Simulation summary

Mn3Si3B2O12 in Ia-3d | r²SCAN+U | crystallographic density D_x 4.33 g/cm³ | signed distance to the hull of all other phases (positive above) 444 meV/atom
Gd2OsH6 in Fm-3m | DFT (r2SCAN) | crystallographic density D_x 8.93 g/cm³ | signed distance to the hull of all other phases (positive above) 66 meV/atom | atomization energy per atom 3.89 eV atom⁻¹ | total DOS at the Fermi energy 0.35 per eV per atom
CsGeH3 in P21/m | DFT (r2SCAN) | crystallographic density D_x 3.17 g/cm³ | signed distance to the hull of all other phases (positive above) -84 meV/atom | atomization energy per atom 2.53 eV atom⁻¹
WOBr3 in P42/mnm | r²SCAN+U+rVV10 | crystallographic density D_x 5.76 g/cm³ | signed distance to the hull of all other phases (positive above) -35 meV/atom [lab value: WOBr3 (phase not stated): density = 5.87 g/cm³]
LaNi6Si2 in Cmcm | DFT (r2SCAN) | crystallographic density D_x 7.23 g/cm³ | atomization energy per atom 5.00 eV atom⁻¹ | total DOS at the Fermi energy 0.727 per eV per atom
Lu2CuRuO6 in P21/m | DFT (r2SCAN) | crystallographic density D_x 9.19 g/cm³ | signed distance to the hull of all other phases (positive above) 64 meV/atom | atomization energy per atom 5.98 eV atom⁻¹
VBO4 in I-4, spin-unpolarized | r²SCAN+U | crystallographic density D_x 2.50 g/cm³
Ca2Pt3O8 in R-3m | r²SCAN+rVV10 | crystallographic density D_x 7.75 g/cm³ | signed distance to the hull of all other phases (positive above) 7 meV/atom | atomization energy per atom 5.08 eV atom⁻¹